DFT results

DFT-HSE06 gives interstitial O near the interface of SiO₂ on the polar faces of 4H-SiC (0.6 Å into the amorphous SiO2 from interface 2, the C face, (000-1), of 4H-SiC against SiO2, bonded to 1 C + 2 Si at charge +2, bonded to 2 Si at charge -2) (remark: one site in one model; its depth differs with its charge) a total spin moment in charge state +2 of 0.00 Bohr magnetons, a d_min of the O atom (bond to C, q = +2) of 1.319 angstrom and an IAO partial charge on O (charge state +2) of -0.51 e.
DFT-HSE06 predicts that interstitial hydrogen close to the interface of o-HfO₂(100) with amorphous SiO₂ (3.5 Å into orthorhombic HfO₂ from interface 1, bonded to 1 O in charge state +1 and to 3 Hf in charge state -1) (remark: one site in one model) has a total spin moment in charge state -1 of 0.00 Bohr magnetons, a d_min of the H atom (bond to Hf, q = -1) of 2.014 angstrom and an IAO partial charge on H (charge state -1) of -0.23 e.